First-principles data

B2GP-PLYP-D3(BJ)//ωB97X-D3(BJ) run on dissociation of MnH(CO)2 into Mn(CO)2 and H in the gas phase (remark: not checked against measurements; a ground state's spin is unsure; spin-contaminated) finished: bond dissociation energy at 0 K = 2.03 eV
r2SCAN-D4//ωB97X-D3(BJ) run on gas-phase dissociation TiMe4 → TiMe3 + CH3 (remark: not checked against measurements) finished: bond dissociation energy at 0 K = 2.68 eV
PBE0-D3(BJ)//ωB97X-D3(BJ) run on the gas-phase dissociation P(NMe2) → P + NMe2 (remark: not checked against measurements) finished: bond dissociation energy at 0 K = 2.81 eV
PBE0-D3(BJ)//ωB97X-D3(BJ) run on gas-phase dissociation Ta(NtBu)F → TaF + NtBu (remark: not checked against measurements) finished: bond dissociation energy at 0 K = 5.92 eV
ωB97M-V//ωB97X-D3(BJ) run on the gas-phase dissociation BaMe → Ba + CH3 (remark: not checked against measurements) finished: bond dissociation energy at 0 K = 1.70 eV
PBE0-D3(BJ)//ωB97X-D3(BJ) run on the gas-phase dissociation SeF → Se + F (remark: not checked against measurements) finished: bond dissociation energy at 0 K = 3.39 eV
B2GP-PLYP-D3(BJ)//ωB97X-D3(BJ) run on gas-phase dissociation PH2(NHtBu) → PH(NHtBu) + H (remark: not checked against measurements) finished: bond dissociation energy at 0 K = 3.08 eV
ωB97M-V//ωB97X-D3(BJ) run on gas-phase dissociation BMe(PH3) → B(PH3) + CH3 (remark: not checked against measurements; a ground state's spin is unsure) finished: bond dissociation energy at 0 K = 3.67 eV